DFT results

DFT-PBE run on PbBi [C2/m] finished: shortest bond length from Pb to its first coordination sphere = 3.155 angstrom, distance from lead to the furthest atom in its first coordination sphere = 3.411 angstrom
DFT-PBE run on PbGa2O4 [Cc, #9] finished: shortest bond length from Pb to its first coordination sphere = 2.308 angstrom, distance from lead to the furthest atom in its first coordination sphere = 2.437 angstrom
DFT (r2SCAN) run on Pb2Sn2TeSSe2 [P4/mmm], +1.5% biaxial strain in the (100) plane (remark: doubtful) finished: shortest bond length from Pb to its first coordination sphere = 2.865 angstrom
DFT-PBEsol run on PbS2O5 [P2_1/c, #14] finished: shortest bond length from Pb to its first coordination sphere = 2.491 angstrom, distance from lead to the furthest atom in its first coordination sphere = 3.194 angstrom
DFT-PBEsol run on BaPbTi2O6 [Pm, #6] finished: shortest bond length from Pb to its first coordination sphere = 2.471 angstrom, distance from lead to the furthest atom in its first coordination sphere = 2.586 angstrom
DFT (r2SCAN) run on Pb2ZrHfO6 [R3m, #160], +0.8% uniaxial strain along [0001] (remark: doubtful) finished: shortest bond length from Pb to its first coordination sphere = 2.435 angstrom, distance from lead to the furthest atom in its first coordination sphere = 2.444 angstrom
DFT-PBE run on BaSr3Pb4 [Cm, #8] finished: shortest bond length from Pb to its first coordination sphere = 3.145 angstrom, distance from lead to the furthest atom in its first coordination sphere = 3.868 angstrom
DFT (r2SCAN) run on BaHgPb [C2/m, #12] finished: shortest bond length from Pb to its first coordination sphere = 3.088 angstrom, distance from lead to the furthest atom in its first coordination sphere = 3.284 angstrom